DFT results

According to SOGGA11-X, HfBaSe3 [R-3c] has a computed direct band gap of 3.019 eV.
At the r2SCAN level, In3P2As [P3m1] shows a computed VBM–CBM gap of 0.6 eV.
According to PBEsol, SnCsP [R3m] has an electron effective mass of 0.31 mₑ.
According to HSE06, Al3Fe2Mn [Cmmm] (remark: doubtful: the cells may be in different spin or electronic states, so their differences needn't come from the stated change) has a magnetization M of 0.0 μB per atom.
At the LDA level, RhTiP [F-43m] shows a formation energy per atom of -1.0 eV atom⁻¹.
At the r2SCAN+SOC level, Co2FeVTa2 [C2/m] shows a density of states N(E) averaged over approximately E_F ± 0.4 eV of 1.078 states/eV per atom and an E_mix (ref. Ta2VFe3 and Ta2VCo3, both R-3m) of 45.62 meV/atom.
According to r2SCAN, Zn3Hg2MgS6 [P3m1] has a softest optical mode frequency at q = 0 (negative if unstable) of 20.46 cm^-1, an average lattice thermal conductivity at 300 K of 2.480 W/mK, an in-plane (⊥ c) lattice thermal conductivity at 300 K of 3.221 W/mK and a lattice thermal conductivity (κ_xx + κ_yy + κ_zz)/3 at 300 K with one isotope per element of 2.548 W/mK.
At the MACE-MPA-0 (machine-learned potential) level, WRuIr2 [I4/mmm] shows an atomic volume of 15 A^3/atom.